## bare (110) face of RuAl, surface Ru atom (bonded to 6 Al and 4 Ru, and to C and Al of the adsorbate; 0.2 Å above the adsorbate-free surface's top heavy atom) beside intact adsorbed AlMe2(OiPr), coverage = 1.00/nm2
PBEsol ΔSCF on r²SCAN+rVV10 geometries results
remark: its lab check passed, but had no case like this; its calibration, in a metal, may not carry over; at best metastable, as a reacted form is lower
ruthenium 3d5/2 electron binding energy below the Fermi level after calibration against a single experimental peak: 278.85 eV

## Ru(0001), with a quarter layer of O in hcp hollows (2×2), surface Ru atom (bonded to H, O and 9 Ru; 1.1 Å below the adsorbate-free surface's top heavy atom; one of 2 alike) beside reacted H2Se (split into HSe (on Ru) and H (on Ru)), coverage 0.99 per nm²
r²SCAN ΔSCF on r²SCAN+rVV10 geometries results
remark: its lab check passed, but had no case like this; other products may be lower
ruthenium 3d5/2 electron binding energy below the Fermi level after calibration against a single experimental peak: 280.06 eV
Ru 3d5/2 chemical shift referenced to the substrate's own Ru 3d5/2 line: 0.07 eV
initial-state Ru 3d5/2 chemical shift referenced to the substrate signal: 0.13 eV
screening component of the substrate-referenced ruthenium 3d5/2 binding-energy shift: -0.06 eV

## β-Si3N4(0001) (6.0 NH2/nm², 6.0 NH/nm²), Ru atom (in C5H5Ru; bonded to 5 C, and to 2 N of the surface) of the adsorbed product of the step N-H* + RuCp2 → N-Ru(C5H5)* + CpH, coverage = 0.67/nm2
r²SCAN ΔSCF on r²SCAN+rVV10 geometries results
remark: its lab check passed, but had no case like this; its calibration, in a metal, may not carry over; the product may have lower forms; less sure for a transition metal in a compound
Ru 3d5/2 core-level binding energy (CLBE, from the surface's pre-adsorption vacuum level, aligned to one measured peak): 284.35 eV

## Si(111), with one H on each top Si atom, Ru atom (in H2O4Ru; bonded to 4 O, and to 3 Si of the surface) of reacted RuO4 (split into Ru (on Si), 2 × OH (with H from the slab, on Si) and 2 × O (on Si)), coverage 0.87 per nm²
HSE06 ΔSCF on r²SCAN+rVV10 geometries results
remark: its lab check passed, but had no case like this; its calibration, in a metal, may not carry over; other products may be lower; less sure, as electrons probably drifted into a level that the hole pulls down; less sure for a transition metal in a compound
Ru 3d5/2 core-level binding energy (CLBE, from the surface's pre-adsorption vacuum level, aligned to one measured peak): 283.17 eV

## amorphous SiO2 with 4.1 OH per nm², Ru atom (in a molecule with no bond to the surface; bonded to 10 C) of intact adsorbed (2,4-dimethylpentadienyl)(ethylcyclopentadienyl)ruthenium, coverage 0.69 per nm²
HSE06 ΔSCF on r²SCAN+rVV10 geometries results
remark: its lab check passed, but had no case like this; one small patch, and a learned potential made the glass; the surface is metastable, as it has a lower form; its calibration, in a metal, may not carry over; less sure for a transition metal in a compound
Ru 3d5/2 core-level binding energy (CLBE, from the surface's pre-adsorption vacuum level, aligned to one measured peak): 285.88 eV

## bare Rh(111), Ru atom (in C8H10O2Ru; bonded to 6 C, and to Rh of the surface) of the adsorbed product of the step Ru(dmbd)(CO)3 → Ru(dmbd)(CO)2* + CO* (dmbd = 2,3-dimethylbutadiene), coverage 1.01 per nm²
PBEsol ΔSCF on r²SCAN+rVV10 geometries results
remark: its lab check passed, but had no case like this; its calibration, in a metal, may not carry over; the product may have lower forms; less sure for a transition metal in a compound
ruthenium 3d5/2 electron binding energy below the Fermi level after calibration against a single experimental peak: 280.02 eV